Simulation summary

HSE06 hybrid DFT predicts that a vacancy of Mo beside O on Se's site in free-standing monolayer 2H-MoSe2 (remark: the spin is unsure; such sites, shapes and spins missed their lab check) has a net spin magnetic moment (q = 0) of 0.0 μ_B.
PBEsol + Kubo-Greenwood gives randomly distributed Cr vacancies in Cr₃Si in Pm3̄n (6.2 per 100 lattice sites, or 8% of the Cr sites, begun with parallel moments, atoms at rest, averaged over directions) (remark: from only one cell) a spin-resolved residual resistivity for spin aligned with the starting magnetization of 210 μΩ cm and a spin-down residual resistivity (spin antiparallel to the initial moments) of 210 μΩ cm.
DFT (PBEsol) predicts that volume diffusion of germanium in copper (remark: the same calculation in r2SCAN missed its lab check) has an activation enthalpy of diffusion, including any defect formation enthalpy of 1.87 eV.
RPBE predicts that an individual Mo adatom at the Ti(0001) B-step with triangular microfacets (remark: the same calculation in r2SCAN+rVV10 missed its lab check on barriers; the adatom is metastable, as it's lower once it enters or rearranges the surface; it may sink or react before it hops; the program warned about an electronic state) has a step-descent barrier by hopping, from the upper step edge of 1.785 eV and an ES barrier for descent by hopping, E_saddle(step) − E_saddle(terrace) of 0.867 eV.
HSE06 hybrid DFT predicts that an As dangling bond (backed by two Ga and one As) near the interface of Al2O3 on As-terminated GaAs(001) (1.6 Å into the GaAs from interface 2, the lower As-terminated (001) face of GaAs against Al2O3, total charge 0, reaction: among the atoms of As-H + HF, a step that breaks As-H, As-H, Ga-As and Al-F and forms As-As, As-H, Ga-H, Al-F, O-Al and Al-F) (remark: one path at one site in one model; an end point may not be fully relaxed; not checked against measurements) has a total-energy change from initial to final state of 0.53 eV.
rev-vdW-DF2 gives an ordered monolayer of the carboxylic acid C12H24O3 (R-COOH → RCOO* + ½ H2, R = 11-hydroxyundecyl) on pristine Au(111) (3.92 molecules per nm², 2 per cell) (remark: without the herringbone reconstruction) a gauche defect count of the molecular tails of 0 per cell, an average number of molecule–surface bonds of 2 per molecule and an average adsorbate–substrate bond length d(O–Au) of 2.25 Å.
r2SCAN-D4/SMD//B3LYP-D4 gives the aqueous cleavage of the Si-C bond of Si(OH)3-CH3 (a cluster model of a low-k organosilicate) by F⁻ (2 further explicit waters, etchant at 1 mol/L, associative path) (remark: this method missed its lab check; the change with temperature is unreliable) a log10(k_Eyring/s⁻¹) per bond at 80 °C with 1 mol/L etchant of -8.0.
ωB97X-D3(BJ) predicts that the product complex of the gas-phase protolysis Ir(EtCp)(CO)2 + N2H4 → Ir(NH2NH)(CO)2 + EtCpH (singlet; EtCpH: 1-ethylcyclopentadiene) has a r_H–C (bond formed during the reaction) of 1.11 Å and a Mayer bond order of the H–C bond formed in the reaction of 0.90.